* LaCuP2 (Fmm2): r2SCAN partial DOS of La 5d states at E_F per eV and La atom 0.15, partial DOS of La 4f states at E_F per eV and La atom 0.057, partial DOS of Cu 3d states at E_F per eV and Cu atom 0.096, partial DOS of P 3p states at E_F per eV and P atom 0.22